Formula  System  Theory  Remark  Result
T-phase (P42/nmc) HfO2 (001) film with 6 layers of metal ions and vacuum on both sides  indexing cell: 3.6 × 3.6 × 5.2 Å, surface substitution: O → 2 F, count on each face: 1 per 25 Å² cell  r2SCAN+rVV10  not checked against measurements; the film left that phase as it relaxed, and what it became depends on the search  expansion (+) or contraction (−) of the 1–2 cation layer spacing relative to bulk (numbering starts at the outermost layer, both faces averaged) 3.1 %; expansion (+) or contraction (−) of the 2–3 cation layer spacing relative to bulk (numbering starts at the outermost layer, both faces averaged) 3.1 %; expansion (+) or contraction (−) of the 3–4 cation layer spacing relative to bulk (numbering starts at the outermost layer, both faces averaged) 3.1 %
bare (101) face of anatase-phase TiO2  reaction AlMe2* → AlMe* + Me* (further dissociation; following AlMe3 → AlMe2* + Me*; the grafted Al is bonded to two O of the surface), A = 1.16 nm² per surface cell  ωB97M-V//r2SCAN+rVV10  not checked against measurements  ΔE_rxn 0.46 eV; reaction energy for forming the product at the most favorable site found 0.08 eV
Al(CH3CH(CH2)CH3)F* → Al(CH3CH(CH2)CH3)* + F* on the Al/Ru-terminated RuAl(110) surface  -  harmonic transition-state theory on RPBE//rev-vdW-DF2  -  decadic logarithm of the forward rate coefficient in s⁻¹ at 200 °C 9.7; decadic logarithm of the forward rate coefficient in s⁻¹ at 300 °C 10.5; decadic logarithm of the forward rate coefficient in s⁻¹ at 400 °C 11.1; log10 of the reverse rate constant in s⁻¹ at 300 °C, per site at unit coverages 13.1
initially unpassivated ZrN(100) with sulfur adsorbed to an areal density of 14.3 atoms/nm²  removal of one surface atom as Zr(g), surface area of 0.84 nm² per cell  RPBE//r2SCAN+rVV10  not checked against measurements; a rebuilt layer, which a real surface needn't reach; an upper bound; its electronic state is in doubt; the slab may be too thin  ΔE_rem (minimum over sites found, any ligands supplied by the surface) 10.32 eV